Calculated properties

An In atom (bonded to 5 O; 3.60 Å from the defect) at an O vacancy (charge 0; the missing O was bonded to 2 Ga and 1 Zn; nearest metals Ga at 2.1 Å, Ga at 2.4 Å, Zn at 2.6 Å, In at 3.6 Å and In at 3.6 Å) in underdense amorphous InGaZnO<sub>4</sub> of density 4.75 g/cm³ was studied in r2SCAN (remark: not checked against measurements; a learned potential made the glass; with the core hole its sign may differ), where its In 1s XPS binding energy shift (initial-state approximation) referenced to the mean of all In sites in the defect-free film equals 0.03 eV and its ΔE<sub>B</sub>(In 1s, initial state) with respect to the same site in the defect-free cell equals 0.23 eV. ligand exchange between HfI<sub>4</sub> and SiH<sub>3</sub>N(CH<sub>3</sub>)<sub>2</sub> to give Hf(N(CH<sub>3</sub>)<sub>2</sub>)I3 and SiH<sub>3</sub>I in the gas phase was studied in transition-state theory with Eckart tunneling on r2SCAN-D4//ωB97X-D3(BJ) (remark: not checked against measurements), where its log₁₀ of the rate coefficient in cm³ molecule⁻¹ s⁻¹ at 100 °C in the high-pressure limit equals -22.1, its log₁₀ of the rate coefficient in cm³ molecule⁻¹ s⁻¹ at 200 °C in the high-pressure limit equals -20.7, its log₁₀ of the rate coefficient in cm³ molecule⁻¹ s⁻¹ at 300 °C in the high-pressure limit equals -19.8 and its log₁₀ of the rate coefficient in cm³ molecule⁻¹ s⁻¹ at 400 °C in the high-pressure limit equals -19.1. initially bare Ru(0001), after adsorbing 5.3 N per nm² (0.76 nm² cell) was studied in r2SCAN+rVV10 (remark: from a provisional projection), where its mean N-Ru ICOHP (added N bonded to 3 Ru, in an hcp hollow) equals -5.20 eV and its mean N-Ru bond order ICOBI (added N bonded to 3 Ru, in an hcp hollow) equals 0.77. Within harmonic transition-state theory on optB88-vdW//rev-vdW-DF2, AlI<sub>2</sub>* → AlI* + I* on the Al-terminated Al<sub>3</sub>Ta(110) surface (remark: the same calculation in rev-vdW-DF2 missed its lab check on barriers) is found to have a log10 k<sub>fwd</sub> (s⁻¹) at 200 °C of 8.9, a log10 k<sub>fwd</sub> (s⁻¹) at 300 °C of 9.5 and a log10 k<sub>fwd</sub> (s⁻¹) at 400 °C of 9.9.